| compound | system | functional | remark | result |
|---|---|---|---|---|
| a-InGaZnO4 at a low density of 5.24 g/cm³ | O atom (neighbours Ga at 1.87 Å (which has 4 O), Ga at 1.91 Å (5 O), In at 2.14 Å (4 O); 3.65 Å from the defect) at an O vacancy (charge 0; the missing O was bonded to 2 In and 2 Zn; nearest metals In at 2.1 Å, In at 2.1 Å, Zn at 2.5 Å, Zn at 2.6 Å and Ga at 3.7 Å) | LAK with a full core hole on r2SCAN geometries | such values missed their lab check; a learned potential made the glass; includes a lasting rearrangement of the glass | shift of the onset of the O K-edge absorption (relative to the same atom without the defect) 0.64 eV; shift of the centroid of the O K-edge absorption (relative to the same atom without the defect) 0.52 eV |
| amorphous indium gallium zinc oxide with an atomic ratio of In:Ga:Zn = 1:3:6 | O atom (of a hydroxyl; neighbours Zn at 1.94 Å (which has 3 O), Zn at 2.01 Å (4 O), Zn at 2.15 Å (4 O); H at 0.994 Å; 0.99 Å from the defect) at interstitial H (charge +1; as a hydroxyl; nearest metals Zn at 2.4 Å, Zn at 2.5 Å, Zn at 2.5 Å, Zn at 2.6 Å and Ga at 2.8 Å) | r2SCAN with half a core hole | such values missed their lab check; a learned potential made the glass | shift of the onset of the O K-edge absorption (relative to the same atom without the defect) 2.20 eV; shift of the centroid of the O K-edge absorption (relative to the same atom without the defect) 1.48 eV |
| amorphous In-Zn oxide (In:Zn = 1:1) | O atom (of a hydroxyl; neighbours Zn at 2.08 Å (which has 4 O), Zn at 2.08 Å (4 O), Zn at 2.23 Å (4 O); H at 0.971 Å; 0.97 Å from the defect) at interstitial H (charge +1; as a hydroxyl; nearest metals Zn at 2.5 Å, Zn at 2.6 Å, Zn at 2.6 Å, Zn at 2.7 Å and Zn at 2.7 Å) | LAK with a full core hole on r2SCAN geometries | such values missed their lab check; a learned potential made the glass; the structure isn't a minimum in HSE06; includes a lasting rearrangement of the glass | shift of the onset of the O K-edge absorption (relative to the same atom without the defect) 2.08 eV; shift of the centroid of the O K-edge absorption (relative to the same atom without the defect) 0.75 eV |
| amorphous In-Ga-Zn oxide (In:Ga:Zn = 1:1:2) | O atom (neighbours Ga at 1.85 Å (which has 4 O), In at 2.08 Å (5 O), In at 2.19 Å (4 O); 3.57 Å from the defect) at an O vacancy (charge 0; the missing O was bonded to 1 In, 1 Ga and 2 Zn; nearest metals Zn at 1.6 Å, In at 1.9 Å, Zn at 2.3 Å, Ga at 2.5 Å and Zn at 3.2 Å) | r2SCAN with half a core hole | such values missed their lab check; a learned potential made the glass; it may ionize in a larger cell; includes a lasting rearrangement of the glass | shift of the onset of the O K-edge absorption (relative to the same atom without the defect) -0.64 eV; shift of the centroid of the O K-edge absorption (relative to the same atom without the defect) -0.10 eV |
| amorphous In-Ga-Zn oxide (In:Ga:Zn = 2:1:1) | O atom (neighbours Zn at 1.89 Å (which has 4 O), Zn at 1.96 Å (4 O), In at 2.09 Å (5 O), Zn at 2.19 Å (5 O); 2.5 Å from the defect) at an O vacancy (charge +2; the missing O was bonded to 3 In and 1 Zn; nearest metals In at 2.1 Å, In at 2.4 Å, Zn at 2.5 Å, In at 2.8 Å and Zn at 3.1 Å) | r2SCAN with a full core hole | such values missed their lab check; a learned potential made the glass; includes a lasting rearrangement of the glass | shift of the onset of the O K-edge absorption (relative to the same atom without the defect) -0.29 eV; shift of the centroid of the O K-edge absorption (relative to the same atom without the defect) 0.28 eV |
| amorphous In-Ga oxide (In:Ga = 1:1) | O atom (neighbours Ga at 1.89 Å (which has 4 O), In at 2.05 Å (4 O), In at 2.10 Å (5 O); 2.53 Å from the defect) at an O vacancy (charge +2; the missing O was bonded to 3 In and 1 Ga; nearest metals In at 2.2 Å, Ga at 2.3 Å, In at 2.5 Å, In at 2.6 Å and Ga at 3.8 Å) | r2SCAN with a full core hole | such values missed their lab check; a learned potential made the glass | shift of the onset of the O K-edge absorption (relative to the same atom without the defect) -0.16 eV; shift of the centroid of the O K-edge absorption (relative to the same atom without the defect) -0.29 eV |
| amorphous indium gallium zinc oxide with an atomic ratio of In:Ga:Zn = 3:1:2 | O atom (neighbours In at 2.09 Å (which has 5 O), In at 2.16 Å (6 O), In at 2.19 Å (6 O); 3.59 Å from the defect) at an O vacancy (charge +2; the missing O was bonded to 2 In and 1 Ga; nearest metals Ga at 2.4 Å, In at 2.6 Å, Ga at 3.2 Å, In at 3.3 Å and Zn at 3.4 Å) | r2SCAN with half a core hole | such values missed their lab check; a learned potential made the glass | shift of the onset of the O K-edge absorption (relative to the same atom without the defect) 0.30 eV; shift of the centroid of the O K-edge absorption (relative to the same atom without the defect) 0.00 eV |
| amorphous indium gallium zinc oxide with an atomic ratio of In:Ga:Zn = 1:3:2 | O atom (of a hydroxyl; neighbours Zn at 2.04 Å (which has 4 O), In at 2.13 Å (5 O), Zn at 2.36 Å (5 O); H at 0.971 Å; 0.97 Å from the defect) at interstitial H (charge +1; as a hydroxyl; nearest metals Zn at 2.4 Å, Zn at 2.5 Å, In at 2.6 Å, Zn at 2.7 Å and Zn at 3.0 Å) | LAK with a full core hole on r2SCAN geometries | such values missed their lab check; a learned potential made the glass | shift of the onset of the O K-edge absorption (relative to the same atom without the defect) 1.72 eV; shift of the centroid of the O K-edge absorption (relative to the same atom without the defect) 0.60 eV |
| amorphous indium gallium zinc oxide with an atomic ratio of In:Ga:Zn = 1:2:1 | O atom (of a hydroxyl; neighbours Ga at 1.90 Å (which has 4 O), Ga at 1.97 Å (5 O); H at 0.971 Å; 0.97 Å from the defect) at interstitial H (charge +1; as a hydroxyl; nearest metals Ga at 2.4 Å, Ga at 2.4 Å, Zn at 2.4 Å, Ga at 2.7 Å and Zn at 2.8 Å) | r2SCAN with half a core hole | such values missed their lab check; a learned potential made the glass | shift of the onset of the O K-edge absorption (relative to the same atom without the defect) 1.97 eV; shift of the centroid of the O K-edge absorption (relative to the same atom without the defect) 1.30 eV |
| amorphous indium gallium zinc oxide with an atomic ratio of In:Ga:Zn = 4:1:1 | hydroxyl's O at interstitial H (charge +1) | r2SCAN with half a core hole | such values missed their lab check; a learned potential made the glass; some sites aren't minima in HSE06; some sites include a lasting rearrangement of the glass | shift of the onset of the O K-edge absorption (relative to the same atom without the defect, mean over the 3 sites where it's bonded to 2 In) 2.05 eV; shift of the onset of the O K-edge absorption (relative to the same atom without the defect, mean over the 5 sites where it's bonded to 2 In and 1 Zn) 1.81 eV; shift of the onset of the O K-edge absorption (relative to the same atom without the defect, mean over the 5 sites where it's bonded to 3 In) 2.22 eV; shift of the centroid of the O K-edge absorption (relative to the same atom without the defect, mean over 16 sites) 1.49 eV; shift of the centroid of the O K-edge absorption (relative to the same atom without the defect, lowest of 16 sites) 1.05 eV; shift of the centroid of the O K-edge absorption (relative to the same atom without the defect, highest of 16 sites) 1.80 eV |
| amorphous indium gallium zinc oxide with an atomic ratio of In:Ga:Zn = 10:1:1 | O atom (neighbours Ga at 1.86 Å (which has 4 O), In at 2.06 Å (5 O), In at 2.17 Å (3 O); 3.22 Å from the defect) at an O vacancy (charge 0; the missing O was bonded to 3 In; nearest metals In at 1.4 Å, In at 2.1 Å, In at 2.2 Å, In at 3.2 Å and In at 3.6 Å) | r2SCAN with half a core hole | such values missed their lab check; a learned potential made the glass | shift of the onset of the O K-edge absorption (relative to the same atom without the defect) -0.45 eV; shift of the centroid of the O K-edge absorption (relative to the same atom without the defect) -0.21 eV |
| amorphous indium gallium zinc oxide with an atomic ratio of In:Ga:Zn = 2:1:2 | O atom (neighbours Ga at 1.80 Å (which has 4 O), In at 2.11 Å (5 O), In at 2.17 Å (5 O); 1.6 Å from the defect) at an O vacancy (charge +2; the missing O was bonded to 2 In, 1 Ga and 1 Zn; nearest metals Zn at 2.0 Å, Ga at 2.4 Å, In at 2.4 Å, In at 2.4 Å and Zn at 3.2 Å) | r2SCAN with a full core hole | such values missed their lab check; a learned potential made the glass; includes a lasting rearrangement of the glass | shift of the onset of the O K-edge absorption (relative to the same atom without the defect) 0.15 eV; shift of the centroid of the O K-edge absorption (relative to the same atom without the defect) 0.04 eV |